First-principles data

When Zr$_{2}$HfNbSe$_{8}$ [#12] (+1% biaxial strain in the (100) plane) is calculated with r2SCAN+rVV10, the largest Nb–ligand distance in the first coordination shell is 2.629 Å and the ε$_{zz}$ (z normal to the (100) plane) is -0.548 %.

We ran DFT-r2SCAN on NbW [Cmmm] and found that its largest Nb–ligand distance in the first coordination shell is 2.794 Å.

When W2Nb [Cmcm] (+2.4% biaxial strain in the (100) plane) is calculated with DFT-r2SCAN, the largest Nb–ligand distance in the first coordination shell is 2.855 Å and the ε$_{zz}$ (z normal to the (100) plane) is -1.674 %.

When TlNbOBr$_{4}$ [#5] (at 1 GPa) is calculated with r2SCAN+rVV10, the largest Nb–ligand distance in the first coordination shell is 1.772 Å and the relative volume change is -4.161 %.

We ran DFT-r2SCAN on CrNb$_{2}$CN$_{2}$ [#71] (+3% biaxial strain in the (010) plane) and found that its largest Nb–ligand distance in the first coordination shell is 2.402 Å and its ε$_{zz}$ (z normal to the (010) plane) is -1.404 %.

When TaNb4Mo [Cmmm] is calculated with DFT-r2SCAN, the largest Nb–ligand distance in the first coordination shell is 3.326 Å.

We ran DFT-r2SCAN on Nb$_{2}$O$_{5}$ [#12] (+2% uniaxial strain along [001]) and found that its largest Nb–ligand distance in the first coordination shell is 2.135 Å.

When NbPt$_{2}$ [#71] (+2% uniaxial strain along [010]) is calculated with DFT-r2SCAN, the largest Nb–ligand distance in the first coordination shell is 2.829 Å and the average transverse strain is -0.748 %.

When Nb$_{3}$B$_{4}$ [#71] (-0.8% biaxial strain in the (100) plane) is calculated with DFT-r2SCAN, the largest Nb–ligand distance in the first coordination shell is 2.549 Å and the ε$_{zz}$ (z normal to the (100) plane) is 0.401 %.

We ran DFT-r2SCAN on ordered Ta$_{0.5}$Nb$_{0.5}$Bi [#25] (+2% biaxial strain in the (010) plane) and found that its largest Nb–ligand distance in the first coordination shell is 2.896 Å and its ε$_{zz}$ (z normal to the (010) plane) is -2.498 %.

We ran DFT-PBEsol on NbVN$_{2}$ [#44] (+1.2% uniaxial strain along [001]) and found that its largest Nb–ligand distance in the first coordination shell is 2.157 Å and its average transverse strain is -0.257 %.

When Ta$_{2}$NbSi [#40] is calculated with DFT-r2SCAN, the largest Nb–ligand distance in the first coordination shell is 3.149 Å.

We ran DFT-r2SCAN on NbMo$_{2}$ [#63] and found that its largest Nb–ligand distance in the first coordination shell is 2.813 Å.

When NbPd2 [Immm] (-3% biaxial strain in the (100) plane) is calculated with DFT-r2SCAN, the largest Nb–ligand distance in the first coordination shell is 2.942 Å and the ε$_{zz}$ (z normal to the (100) plane) is 4.056 %.

We ran DFT-HSE06 on AlNbO$_{4}$ [#65] (+3% uniaxial strain along [100]) and found that its largest Nb–ligand distance in the first coordination shell is 1.999 Å and its average transverse strain is -0.234 %.

When W$_{8}$NbMo [#2] (-1.5% biaxial strain in the (001) plane) is calculated with DFT-r2SCAN, the largest Nb–ligand distance in the first coordination shell is 2.777 Å and the ε$_{zz}$ (z normal to the (001) plane) is 1.309 %.

We ran DFT-HSE06 on CuNbO3 [C2/m] (-2% biaxial strain in the (001) plane) and found that its largest Nb–ligand distance in the first coordination shell is 2.270 Å and its ε$_{zz}$ (z normal to the (001) plane) is 0.752 %.

When ordered Ta$_{1.5}$Nb$_{2.5}$Au [#38] (at 2 GPa) is calculated with DFT-r2SCAN, the largest Nb–ligand distance in the first coordination shell is 3.457 Å and the relative volume change is -1.070 %.

When NbW$_{4}$Mo [#12] (+1.5% uniaxial strain along [010]) is calculated with DFT-r2SCAN, the largest Nb–ligand distance in the first coordination shell is 2.792 Å and the average transverse strain is -0.444 %.

When Nb$_{5}$Pd [#65] (+1% biaxial strain in the (010) plane) is calculated with DFT-r2SCAN, the largest Nb–ligand distance in the first coordination shell is 3.354 Å and the ε$_{zz}$ (z normal to the (010) plane) is -1.016 %.

When Nb3MoRu2 [Cmmm] (-0.75% biaxial strain in the (001) plane) is calculated with DFT-r2SCAN, the largest Nb–ligand distance in the first coordination shell is 3.205 Å and the ε$_{zz}$ (z normal to the (001) plane) is 0.682 %.

We ran DFT-r2SCAN on double perovskite LiLa$_{2}$NbO$_{6}$ (+0.5% biaxial strain in the (001) plane) and found that its largest Nb–ligand distance in the first coordination shell is 2.000 Å and its ε$_{zz}$ (z normal to the (001) plane) is -0.462 %.

We ran DFT-PBEsol on Nb [#70] (at 9 GPa) and found that its largest Nb–ligand distance in the first coordination shell is 2.956 Å and its relative volume change is -4.525 %.

When D0a NbNi$_{3}$ is calculated with DFT-r2SCAN, the largest Nb–ligand distance in the first coordination shell is 2.615 Å.